Computed values

clean Pt(111), surface Pt atom (bonded to 9 Pt, and to N of the adsorbate; 0.1 Å above the adsorbate-free surface's top heavy atom; one of 3 alike) beside the adsorbed product of the step NH2* → NH* + H* (earlier: NH2 is adsorbed alone), coverage 0.94 × 10¹⁴ cm⁻²
functional: RPBE ΔSCF on r2SCAN+rVV10 geometries
remark: the program warned about the relaxation's electronic state; the product may have lower forms
EB(Pt 4f7/2) (EF = 0, calibrated to one experimental line): 71.37 eV
XPS chemical shift of Pt 4f7/2 from the substrate component: 0.31 eV